First-principles data

| Formula | Space group | Functional | Result |
|---|---|---|---|
| SrCaMnTiO6 | P4mm, No. 99 | r²SCAN+U | largest spin magnetic moment in an atom-centered sphere 2.50 Bohr magnetons |
| intermetallic Ti2Rh3Zn | P-3m1, No. 164 | r2SCAN | Drude plasma frequency 2.59 eV; √⟨v_F²⟩ 2.02 ×10⁵ m/s; figure of merit ρ0λ 16.4 ×10⁻¹⁶ Ω m²; smallest principal plasma frequency 2.55 eV; maximum plasma energy ħω_p 2.60 eV; resistivity–mean free path product along the best axis 15.7 ×10⁻¹⁶ Ω m² |
| Hf3Mn3Ge2Si | P-62m | r2SCAN | net magnetization 0.9 Bohr magnetons per atom |
| intermetallic BaRhAl | Pnma, No. 62 | r2SCAN | real part of the dielectric constant at a wavelength of 633 nm -2.6; imaginary part of the dielectric function at 633 nm 17 |
| Tl2ZnMnBr6 (thallium zinc manganese bromide) | I4, No. 79 | r²SCAN+U+rVV10 | electron effective mass 0.46 m_e |
| intermetallic Ti2TaNb | F-43m, No. 216 | r2SCAN | CIELAB lightness L* 74; a* value 2; b* 0.00; chroma C* 2 |
| intermetallic La2Pt5Zn5 | Pmmm, No. 47 | r2SCAN | atomic volume 18 A^3/atom |
| MgNi2As | Cmcm | r2SCAN | real part of the dielectric constant at a wavelength of 633 nm -3.2; imaginary part of the dielectric function at 633 nm 16 |
| Sc2Mn3Si (scandium manganese silicide) | P63/mmc, No. 194 | r2SCAN | formation enthalpy -0.4 eV/atom |
| SrBi(BO3)2 | C2/c, No. 15 | r2SCAN | real part of the dielectric constant at a wavelength of 633 nm 3.6; imaginary part of the dielectric function at 633 nm 0.96 |
| LaScMgSn2 | I-4m2 | r2SCAN | tin electric field gradient (Vzz) -14.6 ×10²¹ V/m²; EFG asymmetry (Sn) 0.75 |
| Ca2Cu | C2/m | r2SCAN | closest Cu–Cu contact distance 2.47 Å; dNN(Ca–Cu) 2.98 Å |